Li4SeO5 in C2/c was studied in r²SCAN, where its u_rms(O) along a at 298 K equals 0.079 Å, its r.m.s. amplitude of vibration of oxygen parallel to the b axis at 298 K equals 0.089 Å and its root-mean-square displacement of oxygen along the c axis at 298 K equals 0.086 Å. BaLaCuSe3 (barium lanthanum copper selenide) in Pnma was studied in r2SCAN+rVV10, where its u_rms(Cu) along a at 298 K equals 0.116 Å, its r.m.s. amplitude of vibration of copper parallel to the b axis at 298 K equals 0.145 Å, its root-mean-square displacement of copper along the c axis at 298 K equals 0.126 Å, its u_rms(Se) along a at 298 K equals 0.099 Å, its r.m.s. amplitude of vibration of selenium parallel to the b axis at 298 K equals 0.092 Å and its root-mean-square displacement of selenium along the c axis at 298 K equals 0.100 Å. Within r2SCAN+U, Sc2AlMoO6 in R3 is found to have a root-mean-square displacement of scandium along the c axis at 298 K of 0.065 Å, a √⟨u_⊥c²⟩ of Sc at 298 K of 0.061 Å, a root-mean-square displacement of aluminum along the c axis at 298 K of 0.063 Å, a √⟨u_⊥c²⟩ of Al at 298 K of 0.060 Å, a root-mean-square displacement of molybdenum along the c axis at 298 K of 0.055 Å and a √⟨u_⊥c²⟩ of Mo at 298 K of 0.052 Å. Within r²SCAN, Mg4TiN4 (magnesium titanium nitride) in P-1 is found to have a u_rms(Mg) along a at 298 K of 0.073 Å, a r.m.s. amplitude of vibration of magnesium parallel to the b axis at 298 K of 0.074 Å, a root-mean-square displacement of magnesium along the c axis at 298 K of 0.072 Å, a u_rms(Ti) along a at 298 K of 0.055 Å, a r.m.s. amplitude of vibration of titanium parallel to the b axis at 298 K of 0.055 Å and a root-mean-square displacement of titanium along the c axis at 298 K of 0.056 Å. Within r²SCAN, SrZnAsO in P-3m1 is found to have a root-mean-square displacement of oxygen along the c axis at 298 K of 0.080 Å and a √⟨u_⊥c²⟩ of O at 298 K of 0.097 Å. BaY2F8 in C2/m was studied in r²SCAN, where its u_rms(Ba) along a at 298 K equals 0.095 Å, its r.m.s. amplitude of vibration of barium parallel to the b axis at 298 K equals 0.085 Å, its root-mean-square displacement of barium along the c axis at 298 K equals 0.096 Å, its u_rms(Y) along a at 298 K equals 0.072 Å, its r.m.s. amplitude of vibration of yttrium parallel to the b axis at 298 K equals 0.073 Å and its root-mean-square displacement of yttrium along the c axis at 298 K equals 0.071 Å. Within r2SCAN+U, SrFe3O(PO4)3 in P21/m is found to have a u_rms(Sr) along a at 298 K of 0.100 Å, a r.m.s. amplitude of vibration of strontium parallel to the b axis at 298 K of 0.086 Å, a root-mean-square displacement of strontium along the c axis at 298 K of 0.086 Å, a u_rms(Fe) along a at 298 K of 0.084 Å, a r.m.s. amplitude of vibration of iron parallel to the b axis at 298 K of 0.066 Å and a root-mean-square displacement of iron along the c axis at 298 K of 0.077 Å. K3NdAs2S8 in C2/c was studied in r2SCAN+rVV10, where its u_rms(K) along a at 298 K equals 0.179 Å, its r.m.s. amplitude of vibration of potassium parallel to the b axis at 298 K equals 0.302 Å, its root-mean-square displacement of potassium along the c axis at 298 K equals 0.153 Å, its u_rms(Nd) along a at 298 K equals 0.118 Å, its r.m.s. amplitude of vibration of neodymium parallel to the b axis at 298 K equals 0.122 Å and its root-mean-square displacement of neodymium along the c axis at 298 K equals 0.121 Å. BaZn2(BO3)2 in P212121 was studied in r²SCAN, where its u_rms(B) along a at 298 K equals 0.089 Å, its r.m.s. amplitude of vibration of boron parallel to the b axis at 298 K equals 0.103 Å, its root-mean-square displacement of boron along the c axis at 298 K equals 0.092 Å, its u_rms(O) along a at 298 K equals 0.107 Å, its r.m.s. amplitude of vibration of oxygen parallel to the b axis at 298 K equals 0.138 Å and its root-mean-square displacement of oxygen along the c axis at 298 K equals 0.111 Å. Within r²SCAN, SrCuSbOSe2 in P21/m is found to have a u_rms(Se) along a at 298 K of 0.101 Å, a r.m.s. amplitude of vibration of selenium parallel to the b axis at 298 K of 0.097 Å and a root-mean-square displacement of selenium along the c axis at 298 K of 0.109 Å. Within r²SCAN, La2SiO4Te in Pbcm is found to have a u_rms(La) along a at 298 K of 0.072 Å, a r.m.s. amplitude of vibration of lanthanum parallel to the b axis at 298 K of 0.080 Å, a root-mean-square displacement of lanthanum along the c axis at 298 K of 0.083 Å, a u_rms(Si) along a at 298 K of 0.063 Å, a r.m.s. amplitude of vibration of silicon parallel to the b axis at 298 K of 0.072 Å and a root-mean-square displacement of silicon along the c axis at 298 K of 0.066 Å. albite (NaAlSi3O8) was studied in r²SCAN, where its u_rms(Na) along a at 298 K equals 0.191 Å, its r.m.s. amplitude of vibration of sodium parallel to the b axis at 298 K equals 0.182 Å, its root-mean-square displacement of sodium along the c axis at 298 K equals 0.210 Å, its u_rms(Al) along a at 298 K equals 0.073 Å, its r.m.s. amplitude of vibration of aluminum parallel to the b axis at 298 K equals 0.088 Å and its root-mean-square displacement of aluminum along the c axis at 298 K equals 0.075 Å.